DFT results

1. YZr₃Co₈ in R3m: r²SCAN Y 4d partial density of states at the Fermi level per eV per Y atom 0.31, Zr 4d partial density of states at the Fermi level per eV per Zr atom 0.51, Co 3d partial density of states at the Fermi level per eV per Co atom 0.46
2. Mg₄Pd₇Ga₆ in Im3̄m: r²SCAN Pd 4d partial density of states at the Fermi level per eV per Pd atom 0.17, Ga 4s partial density of states at the Fermi level per eV per Ga atom 0.10, Ga 4p partial density of states at the Fermi level per eV per Ga atom 0.48
3. NbNi₂S₃ in P2₁/m: r2SCAN+rVV10 Ni 3d partial density of states at the Fermi level per eV per Ni atom 0.81, Nb 4d partial density of states at the Fermi level per eV per Nb atom 0.41, S 3p partial density of states at the Fermi level per eV per S atom 0.32
4. Ca₈Au₂Al in C2/m: r²SCAN Ca 3d partial density of states at the Fermi level per eV per Ca atom 0.47, Au 5d partial density of states at the Fermi level per eV per Au atom 0.027, Al 3p partial density of states at the Fermi level per eV per Al atom 0.73
5. La₂Pd₄Sb₃As in P4̄m2: r²SCAN As 4p partial density of states at the Fermi level per eV per As atom 0.28
6. Mg₅Au₄Bi in P4/mmm: r²SCAN Au 5d partial density of states at the Fermi level per eV per Au atom 0.048, Bi 6s partial density of states at the Fermi level per eV per Bi atom 0.027, Bi 6p partial density of states at the Fermi level per eV per Bi atom 0.49
7. Na₂AcOsO₆ in P2₁/c: r²SCAN Ac 6d partial density of states at the Fermi level per eV per Ac atom 0.13, Ac 5f partial density of states at the Fermi level per eV per Ac atom 0.061, Os 5d partial density of states at the Fermi level per eV per Os atom 1.43, O 2p partial density of states at the Fermi level per eV per O atom 0.25
8. Pt₂CuB in Cmcm: r²SCAN Pt 5d partial density of states at the Fermi level per eV per Pt atom 0.21, Cu 3d partial density of states at the Fermi level per eV per Cu atom 0.12, B 2p partial density of states at the Fermi level per eV per B atom 0.19
9. ScAu₄In in C2/m: r²SCAN Sc 3d partial density of states at the Fermi level per eV per Sc atom 0.63, Au 5d partial density of states at the Fermi level per eV per Au atom 0.051, In 5s partial density of states at the Fermi level per eV per In atom 0.10, In 5p partial density of states at the Fermi level per eV per In atom 0.31
10. La₂Pt₇Ga₁₂ in P6̄: r²SCAN La 5d partial density of states at the Fermi level per eV per La atom 0.43, La 4f partial density of states at the Fermi level per eV per La atom 0.055, Pt 5d partial density of states at the Fermi level per eV per Pt atom 0.15, Ga 4s partial density of states at the Fermi level per eV per Ga atom 0.034, Ga 4p partial density of states at the Fermi level per eV per Ga atom 0.17
11. Ag₂AlGeSe₄ in I4̄: r2SCAN+rVV10 Ag 4d partial density of states at the Fermi level per eV per Ag atom 0.068, Al 3p partial density of states at the Fermi level per eV per Al atom 0.10, Ge 4s partial density of states at the Fermi level per eV per Ge atom 0.64, Ge 4p partial density of states at the Fermi level per eV per Ge atom 0.017, Se 4p partial density of states at the Fermi level per eV per Se atom 0.43
12. Rh2CuAl8 in C2/m: r²SCAN Rh 4d partial density of states at the Fermi level per eV per Rh atom 0.17, Cu 3d partial density of states at the Fermi level per eV per Cu atom 0.095, Al 3p partial density of states at the Fermi level per eV per Al atom 0.22
13. Ba₃AgAu in Pnma: r²SCAN Ba 5d partial density of states at the Fermi level per eV per Ba atom 0.88, Ag 4d partial density of states at the Fermi level per eV per Ag atom 0.026, Au 5d partial density of states at the Fermi level per eV per Au atom 0.033
14. Ba₂SrLaSe₄ in P2/m: r2SCAN+rVV10 Ba 5d partial density of states at the Fermi level per eV per Ba atom 0.44, Sr 4d partial density of states at the Fermi level per eV per Sr atom 0.22, La 5d partial density of states at the Fermi level per eV per La atom 0.75, La 4f partial density of states at the Fermi level per eV per La atom 0.11, Se 4p partial density of states at the Fermi level per eV per Se atom 0.030
15. TbAl in Pbcm: r²SCAN Tb 5d partial density of states at the Fermi level per eV per Tb atom 0.73, Al 3p partial density of states at the Fermi level per eV per Al atom 0.20
16. Zr₆MnAl₂ in P6̄2m: r²SCAN Zr 4d partial density of states at the Fermi level per eV per Zr atom 0.92, Mn 3d partial density of states at the Fermi level per eV per Mn atom 0.62, Al 3p partial density of states at the Fermi level per eV per Al atom 0.34